Task: estimate the DFT-HSE06 result for BaCdPF in P4/nmm.
Answer: theoretical minimum direct energy gap 1.86 eV

Q: What does DFT-r2SCAN give for the SrMg₅Sn₂ (103) surface in Immm?
A: The specific surface energy is 0.6 J/m^2.

Task: estimate the r²SCAN+U result for Na₂MgMnO₄ in P2/c.
Answer: bulk elastic modulus 122 GPa

Q: What does DFT-PBEsol give for Nb3AlC2 in P63/mmc?
A: The heat of formation is -0.6 eV atom⁻¹.

Task: estimate the AFQMC on cohesion (against r²SCAN+rVV10) result for Cs₂RbAu₃As₂ in R3̄m.
Answer: change in cohesive energy on going from DFT to auxiliary-field QMC -0.20 eV atom⁻¹

Task: estimate the DFT-HSE06 result for Mn₂Ti₃O₈ in R3̄m.
Answer: theoretical energy band gap 3.0 eV

Task: estimate the DFT-r2SCAN result for Ti₃InO in Cmcm.
Answer: bulk elastic modulus 141 GPa

Q: What does DFT-r2SCAN give for FePt₂Be in I4/mmm?
A: The atomic volume is 13 A^3/atom.

Task: estimate the diffusion Monte Carlo on cohesion (with LDA's fixed nodes) result for Ba2SrTeO6 in R-3.
Answer: DMC atomization energy per atom 4.91 eV atom⁻¹

Q: What does r²SCAN+rVV10 give for YPS₄ (yttrium thiophosphate) in P1̄?
A: The total magnetic moment per atom is 0.0 μB/atom.

Q: What does r²SCAN+rVV10 give for the Sb₂Se₂S (0001) surface in R3̄m?
A: The specific surface energy is 0.2 J/m^2.

Q: What does DFT-r2SCAN give for Mn₃RhAs₄ in Pm?
A: The total magnetic moment per atom is 1.0 μB/atom.

Task: estimate the DFT-r2SCAN result for MnFeCo2 in P4/mmm.
Answer: total magnetic moment per atom 2.3 μB/atom

Task: estimate the r²SCAN+rVV10 result for SbAsS3 in Pnma.
Answer: total magnetic moment per atom 0.0 μB/atom

Q: What does DFT-r2SCAN give for HfTiN₂ in P4/mmm?
A: The theoretical energy band gap is 0.0 eV.

Task: estimate the DFT-r2SCAN result for MnRhBi₃ in Cmmm.
Answer: theoretical energy band gap 0.0 eV

Q: What does DFT-r2SCAN give for KGeH₂ in P1?
A: The shear modulus is 8 GPa and the tensile modulus is 19 GPa.

Task: estimate the DFT-r2SCAN result for the FeCo₅Ga₂ (112) surface in P4/mmm.
Answer: vacuum work function 4.7 eV

Q: What does r²SCAN+rVV10 give for NaSrAs₃O₉ in P1̄?
A: The crystallographic density Dx is 3.96 g/cm^3, the E_hull (compound itself excluded from the hull) is 60 meV per atom and the cohesion energy is 4.53 eV atom⁻¹.

Task: estimate the DFT-r2SCAN result for the CaZr₂Ir₂ (001) surface in I4/mmm.
Answer: vacuum work function 3.0 eV

Q: What does r²SCAN+DMFT at 600 K, paramagnetic give for Li₂NiO₂ in P3̄m1?
A: The largest equal-time local moment ⟨m_z²⟩^(1/2) from dynamical mean-field theory (DMFT) is 1.92 μ_B, the largest long-lived local moment along one axis in paramagnetic DMFT is 1.89 μ_B and the DMFT band gap in the paramagnetic phase is 6.18 eV.

Q: What does DFT-r2SCAN give for monoclinic aluminium niobate?
A: The crystallographic density Dx is 4.31 g/cm^3, the E_hull (compound itself excluded from the hull) is 51 meV per atom and the cohesion energy is 6.60 eV atom⁻¹.

Q: What does r²SCAN+rVV10 give for the half-Heusler ZrRhSb (110) surface?
A: The IP is 4.2 eV.

Q: What does G0W0 with spin-orbit coupling give for double perovskite Sr₂YSbO₆?
A: The theoretical energy band gap is 6.5 eV.